First-principles data

[PBEsol] Ta₅NbN₆ (#189): formation energy = -1.37 eV/atom